Calculated properties

compound  case  functional  remark  segregation-induced change in GB specific resistance [fΩ m²]  specific resistance [fΩ m²]  mean electron reflectance [%]  Landauer–Büttiker conductance per unit area [×10¹⁵ S/m²]
Si at the Σ5 (310)[001] symmetric tilt grain boundary in bcc W  interstitial, 6.3 solute atoms per nm²  PBEsol + Landauer transport  the same calculation in r2SCAN missed its lab check on pure metals' clean boundaries; the solute changed the boundary's structure; may not be converged  0.43  1.46  58.1  0.3987
Σ11 (113)[1-10] symmetric tilt grain boundary in L1₂ Al3Sc with Co at the Sc site  1.81 solute atoms per nm²  LDA + Landauer transport  the same calculation in r2SCAN missed its lab check on pure metals' clean boundaries; the functionals differ widely on the added resistance; what a magnetic solute adds depends strongly on the functional; the functionals differ on the solute's moment; may not be converged; its magnetic state is unsure  0.11  1.83  51.2  0.2800
C at the Σ = 9 (114)[1-10] symmetric tilt grain boundary in fcc Ir  interstitial, 3.19 solute atoms per nm²  r2SCAN + Landauer transport  this method missed its lab check on pure metals' clean boundaries; a lower structure may exist; may not be converged  0.077  0.627  56.3  0.8970
chlorine at a coherent Σ3 (111)[1-10] twin boundary in face-centered cubic rhodium  substituting for Rh, 1.33 solute atoms per nm²  LAK + Landauer transport  the same calculation in r2SCAN missed its lab check on pure metals' clean boundaries; may not be converged  0.0844  0.152  25.3  1.670
Al-site Cu in the Σ5 (210)/[001] symmetric tilt GB of RuAl with the CsCl structure  2.51 solute atoms per nm²  r2SCAN + Landauer transport  this method missed its lab check on pure metals' clean boundaries; may not be converged  -0.090  1.72  69.7  0.4053
P at the hcp Ru Σ7(0001) twist boundary  substituting for Ru, 0.75 solute atoms per nm²  PBEsol + Landauer transport  the same calculation in r2SCAN missed its lab check on pure metals' clean boundaries; may not be converged  0.006  0.631  51.4  0.8144
Sn at the Σ7(321)[-111] symmetric tilt GB in bcc Mo  substituting for Mo, 5.38 solute atoms per nm²  r2SCAN + Landauer transport  this method missed its lab check on pure metals' clean boundaries; the solute changed the boundary's structure; may not be converged  0.346  1.11  57.0  0.5123
Mn-for-Ti substitution at the (113) twin boundary of C54-TiSi2  2.79 solute atoms per nm², with a the shortest axis and c the longest  r2SCAN + Landauer transport  this method missed its lab check on pure metals' clean boundaries; what a magnetic solute adds depends strongly on the functional; the functionals differ on the solute's moment; may not be converged  0.25  1.92  53.5  0.2788
Ni at the Σ11 (332)[1-10] symmetric tilt grain boundary in fcc Cu  substituting for Cu, 0.83 solute atoms per nm²  LAK + Landauer transport  the same calculation in r2SCAN missed its lab check on pure metals' clean boundaries; the solute hardly binds there; the solute's site lies off the boundary plane; may not be converged  0.013  0.200  18.3  0.9160